First-principles data

HSE06 ΔSCF on r²SCAN+rVV10 geometries run on (001) facet of monoclinic-phase HfO₂, fluorinated to 7.6 bridging F per nm², Cl atom (bonded to Zr; one of 2 alike) of intact adsorbed ZrCl4, adsorbate coverage of 0.95 per nm² (remark: not checked against measurements; one of several forms of this termination; the surface is metastable, as it has a lower form) finished: core-level Cl 2p3/2 binding-energy shift (relative to Cl bonded to Zr in gaseous ZrCl4) = -1.74 eV
ωB97M-V//ωB97X-D3(BJ) run on gaseous WO3, name: tungsten trioxide finished: adiabatic electron affinity = 3.60 eV
r²SCAN+rVV10 on rev-vdW-DF2 geometries run on clean α-Al₂O₃(0001) surface, ordered monolayer of the phosphonic acid C6H2F5O3P (R-PO(OH)2 → RPO3H* + H*, R = pentafluorophenyl, H* on a surface anion) (remark: not checked against measurements; a small difference, which magnifies errors; at one density or more, protons moved, so the layer isn't quite the equation's product; at one density or more, includes a rearrangement of the surface) finished: reaction energy per added molecule (on going from 2.04 to 2.56 per nm², negative if favourable) = -6.4 eV, reaction energy per added molecule (on going from 2.56 to 3.41 per nm², negative if favourable) = -2.2 eV
PBE0-D3(BJ)//ωB97X-D3(BJ) run on exchange reaction CoCl₂(g) + AlI₃(g) → CoClI(g) + AlClI₂(g) (remark: not checked against measurements) finished: reaction enthalpy at 298 K = -23.6 kJ/mol